Computed values

ordered K<sub>0.5</sub>Na<sub>0.5</sub>F (space group R-3m, no. 166), +2.25% shear strain between [11-20] and [0001] by PBEsol => energy relative to the unstrained cell 0.684 meV/atom, shear stress 0.626 GPa
ordered Ga<sub>0.25</sub>Al<sub>0.75</sub>N (space group P-43m, no. 215), at 16 GPa by LDA => static permittivity 8.0